HgSeTeZn (R3m, #160)
functional: HSE06
electron band mass: 0.05 m₀